DFT results

Within r²SCAN, Ba3SrN2F2 (space group No. 8) is found to have a distance to the next valence band of 0.01 eV. Sr3Ir4Zn2 intermetallic (space group No. 12) was studied in r²SCAN, where its interband ε2 (3 eV) equals 12 and its interband ε2 (5 eV) equals 6.8. Y2Sc (space group C2/m) was studied in r²SCAN, where its field gradient Vzz (Sc) equals 1.73 ×10²¹ V/m², its field gradient's asymmetry (Sc) equals 0.55, its quadrupole coupling size (Sc) equals 9.20 MHz and its highest NQR line (Sc) equals 1.91 MHz. Within r2SCAN+rVV10, K2NaTlCl6 (space group P21/c) is found to have a hole mass (at 7° from c) of 4.5 m_e, a hole mass (along b) of 11 m_e and a hole mass (at 7° from the normal to the bc plane) of 12 m_e. Within r2SCAN+rVV10, Ba3Ta2S8 (barium tantalum sulfide) (space group No. 166) is found to have an electrons per atom (filled shells, Ba 5p) of 6.0, a band centre from the valence band top (filled shells, Ba 5p) of -12.35 eV, an electrons per atom (filled shells, Ta 5d) of 3.7, an electrons per atom (filled shells, S 3p) of 4.9 and a band centre from the valence band top (filled shells, S 3p) of -1.91 eV. Rh2Be7 intermetallic (space group No. 63) was studied in r²SCAN, where its permittivity at 633 nm (ε1) equals -3.9 and its permittivity at 633 nm (ε2) equals 21. Within r²SCAN, Ba2TaN3 (barium tantalum nitride) (space group No. 63) is found to have a nearest neighbours (Ta–N) of 1.92 Å and a nearest neighbours (Ba–N) of 2.64 Å. Within r2SCAN+U, Ba6Co5O15 (barium cobalt oxide) (space group No. 1) is found to have a mean Bader charge (Ba) of 1.60 e, a mean Bader charge (Co) of 1.58 e and a mean Bader charge (O) of -1.16 e. Within r2SCAN+U, Rb2Cu3PuF12 (space group P-1) is found to have a field gradient Vzz (Rb) of -0.37 ×10²¹ V/m², a field gradient's asymmetry (Rb) of 0.52, a quadrupole coupling size (Rb) of 1.20 MHz and a highest NQR line (Rb) of 0.625 MHz. Ru-99 Mossbauer data on RhNpRuO6 (rhodium neptunium ruthenium oxide) (space group No. 163) was studied in r²SCAN, where its isomer shift against Ru metal (Ru) equals -0.49 mm/s, its quadrupole coupling (Ru) equals 1.19 mm/s, its field gradient Vzz (Ru) equals 15.4 ×10²¹ V/m² and its field gradient's asymmetry (Ru) equals 0.00. Within r²SCAN, Ta5VSb2 (space group P-4m2) is found to have a volume of 18 Å³ per atom. Pd3AuAs8 (palladium gold arsenide) (space group No. 148) was studied in r²SCAN, where its mean Bader charge (Pd) equals -0.11 e, its mean Bader charge (Au) equals -0.27 e and its mean Bader charge (As) equals 0.07 e. Within r²SCAN, Ag2MgInF7 (space group Imma) is found to have a shear modulus of 24.7 GPa, a Young's modulus of 66.6 GPa, a Poisson ratio of 0.35, a density of 5.26 g/cm³, a hydrostatic bulk modulus of 72.0 GPa and a universal anisotropy index of 0.23. MoCoP (molybdenum cobalt phosphide) (space group No. 11) was studied in r²SCAN, where its formation energy equals -0.5 eV per atom. CsLuF4 (space group Cmcm) was studied in HSE, where its calculated band gap equals 8.2 eV. Sr2EuV2O8 (strontium europium vanadium oxide) (space group No. 166) was studied in r2SCAN shifted to the HSE06 gap, where its refractive index at 589 nm (across c) equals 1.90 and its refractive index at 589 nm (along c) equals 1.96. Zr2IrGa3 intermetallic (space group No. 8) was studied in r²SCAN (remark: metallic, and in good metals electrons carry most of the heat), where its bulk over shear modulus equals 2.41, its longitudinal sound speed equals 4.86 km/s, its transverse sound speed equals 2.51 km/s, its mean sound speed equals 2.82 km/s, its Debye temperature equals 324 K and its minimum lattice thermal conductivity equals 0.82 W/(m K). Within r²SCAN, Ba2SrWO6 (barium strontium tungsten oxide) (space group No. 148) is found to have a hole mass (in the ab plane) of 4.6 m_e and a hole mass (along c) of 5.2 m_e. Ra4Au intermetallic (space group No. 221) was studied in r²SCAN, where its colour CIELAB (L*) equals 82, its colour CIELAB (a*) equals -2, its colour CIELAB (b*) equals -2 and its colour CIELAB (C*) equals 3. Within r²SCAN, Sc6AgAl5 intermetallic (space group No. 65) is found to have a unscreened plasma energy of free electrons of 2.99 eV, a least unscreened plasma energy over polarisations of 2.80 eV, a lowest plasmon of 13.97 eV, a plasmonic quality −ε1/ε2 at 633 nm of 0.07, a sunlight absorbed by an opaque piece of 45 % and a daylight through a 10 nm film of 22 %. Within r²SCAN, Sr2NiBiN (strontium nickel bismuth nitride) (space group No. 123) is found to have a plasma frequency of 4.38 eV, a rms Fermi velocity of 7.23 ×10⁵ m/s, a resistivity times mean free path of 20.3 ×10⁻¹⁶ Ω m², a lowest plasma frequency of 1.06 eV, a highest plasma frequency of 7.43 eV and a resistivity times mean free path along best axis of 7.19 ×10⁻¹⁶ Ω m². Ba2PaN3 (space group C2/m) was studied in r²SCAN, where its electron mass (at 10° from the normal to the bc plane) equals 0.62 m_e, its electron mass (along b) equals 1.5 m_e and its electron mass (at 10° from c) equals 1.5 m_e. Within r²SCAN, Li2Pd3Ge (lithium palladium germanide) (space group No. 164) is found to have an absorption of a small sphere in water (400 to 700 nm) of 25 μm²/μm³ and an absorption of a small sphere in water (700 to 1350 nm) of 4.9 μm²/μm³. Within r2SCAN+rVV10, C3H9N3O2 (space group P212121) is found to have a mean Bader basin volume (C) of 6.2 Å³, a mean Bader basin volume (H) of 4.1 Å³, a mean Bader basin volume (O) of 16.3 Å³ and a mean Bader basin volume (N) of 15.2 Å³. Within r2SCAN+U+rVV10 shifted to the HSE06 gap, K2WOCl5 (space group No. 107) is found to have an onset of direct absorption at 1 per μm of 3.12 eV, a calculated onset above band gap of 0.39 eV, an onset of direct absorption at 10 per μm of 3.17 eV, a direct absorption at 589 nm of 0.00 per μm and an efficiency of an ideal solar cell 0.5 μm thick by direct absorption of 3.1 %. CaAu10Sn intermetallic (space group No. 47) was studied in r²SCAN, where its reflectance (450 nm) equals 51 %, its reflectance (550 nm) equals 56 %, its reflectance (633 nm) equals 65 % and its reflectance (650 nm) equals 67 %. Within r²SCAN, VMnPtGa intermetallic (space group No. 216) is found to have an electrons per atom (filled shells, V 3d) of 4.0, a band centre from the Fermi level (filled shells, V 3d) of -1.51 eV, an electrons per atom (filled shells, Mn 3d) of 5.6, a band centre from the Fermi level (filled shells, Mn 3d) of -2.64 eV, an electrons per atom (filled shells, Pt 5d) of 9.0 and a band centre from the Fermi level (filled shells, Pt 5d) of -4.02 eV. Within r²SCAN, Hf3CoTe (hafnium cobalt telluride) (space group No. 11) is found to have a resistivity times mean free path along worst axis of 32.4 ×10⁻¹⁶ Ω m². Within r²SCAN, SrRh3C (space group Pm-3m) is found to have a magnetisation of 0.087 T and a spin polarisation at Fermi level of -22 %. Within HSE, K2AgAsCl6 (space group R-3) is found to have a calculated least direct gap of 3.38 eV and a calculated band gap with spin-orbit coupling of 2.43 eV. Within r²SCAN, BaAu2ZnGa intermetallic (space group No. 119) is found to have a wavelength (dip in reflectance) of 740 nm and a reflectance (dip in reflectance) of 60 %. Within r2SCAN+rVV10 shifted to the HSE06 gap, AuS2Cl2 (space group No. 2) is found to have a refractive index at long wavelengths of 2.70, an electronic permittivity of 7.30, a birefringence at long wavelengths of 1.511, a birefringence at 589 nm of 0.736, an onset of direct absorption at 1 per μm of 1.55 eV and a calculated onset above band gap of 0.07 eV.